Simulation summary

Calculations on hexagonal RhTi3C2 (space group P63/mmc) with DFT-r2SCAN yield a 450 nm reflectance of 49 %, a 550 nm reflectance of 52 %, a 633 nm reflectance of 58 % and a 650 nm reflectance of 59 %.